{"formula": "Ti3NbMoAl3", "sg": "P4mm, no. 99", "xc": "SevenNet-l3i5 (machine-learned potential)", "remark": "doubtful: it relaxed to a cell whose proportions differ from the given one's by over 8%", "GH [GPa]": 34.79, "modulus of elasticity (Hill average) [GPa]": 96.06, "elastic stiffness constant C11 [GPa]": 149.6, "elastic stiffness constant C12 [GPa]": 124.8, "elastic stiffness constant C13 [GPa]": 121.9, "elastic stiffness constant C33 [GPa]": 172.7}
{"formula": "GeSi5", "sg": "I-4m2, no. 119", "xc": "DFT (PBEsol)", "remark": "doubtful", "c-axis κ_lat at 300 K [W/mK]": 45.51}